First-principles data

At the HSE06 on r2SCAN+rVV10 geometries level, a vacuum-separated ZrO$_{2}$ (001) slab containing 8 cation planes and constructed from the tetragonal structure (space group P42/nmc) (indexed on a 3.6 × 3.6 × 5.2 Å cell, with 2 H2O taken up on each face per 26 Å² cell) (remark: not checked against measurements; it may have no barrier to the lower form; only metastable) shows an E$_{rel}$ w.r.t. monoclinic P21/c bulk and H$_{2}$O(g) at 0 K of 150.5 meV per cation.